Simulation summary

Task: estimate the rev-vdW-DF2 result for the band of the O-H stretch of OH bonded to two Hf and Mo (one mode per cell) at the reacting site after the step O-H* + MoO2Cl2 → O-MoO2Cl* + HCl on HfO2(001) (monoclinic, hydroxylated, 7.6 bridging OH/nm²) (1.1 nm² cell) (remark: the product may have lower forms).
Answer: mean length of the bonds involved in the stretch 0.977 Å

Task: estimate the rev-vdW-DF2 result for the band of the Si-O stretch of OH bonded to Si (one mode per cell) at the reacting site after the step O-H* + SiMe3Cl → O-SiMe2Cl* + CH4 on amorphous SiO2 slab bearing 4.1 OH per square nanometer of surface (1.5 nm² cell) (remark: one small patch, and a learned potential made the glass; the product may have lower forms).
Answer: mean length of the bonds involved in the stretch 1.644 Å

Q: What does r²SCAN+rVV10 give for the band of the symmetric C-H stretch of CH2 bonded to C and O (3 modes per cell) at the reacting site after the step O-H* + Si(OEt)4 → O-Si(OEt)3* + EtOH on amorphous InGaZnO4 slab bearing 6.9 OH per square nanometer of surface (1.2 nm² cell) (remark: one small patch, and a learned potential made the glass; the product may have lower forms)?
A: The mean length of the bonds involved in the stretch is 1.096 Å and the Cartesian force constant of the bonded pair projected onto the bond axis is 29.0 eV/Å².

Task: estimate the GGA-PBEsol result for the band of the symmetric Ru-Mo stretch of Mo bonded to two Cl and four Ru (mixed with the symmetric Mo-Cl stretch of Cl bonded to Mo and Ru; one mode per cell) at the reacting site after the step MoCl3* → MoCl2* + Cl* (earlier: MoCl5 dissociates at its bond to Cl, then the fragment gives Cl to the face) on pristine Ru(0001) (1.0 nm² cell) (remark: other bonds also changed, which the equation doesn't show; the product may have lower forms).
Answer: mean length of the bonds involved in the stretch 2.321 Å

Q: What does r²SCAN+rVV10 give for the band of the antisymmetric Hf-O stretch of O bonded to two Al and Hf (mixed with the Al-O stretch of O bonded to two Al and Hf; one mode per cell) at the reacting site after the step O-H* + O-Hf(OH)3* → (O)2Hf(OH)2* + H2O (earlier: HfCl4 binds at O-H and loses Cl as HCl, then H2O replaces the grafted group's Cl with OH, releasing HCl (three times)) on hydroxylated α-Al2O3(0001) surface with 15.3 bridging OH groups per nm² (1.4 nm² cell) (remark: the product may have lower forms)?
A: The mean length of the bonds involved in the stretch is 1.968 Å and the Cartesian force constant of the bonded pair projected onto the bond axis is 18.0 eV/Å².